Computed values

When monoclinic Hg2OCl in #15 is calculated with r2SCAN+rVV10, the CBM effective mass is 0.72 mₑ.
We ran r2SCAN+rVV10 on rhombohedral PbSnPoSe in #160 and found that its CBM effective mass is 0.13 mₑ.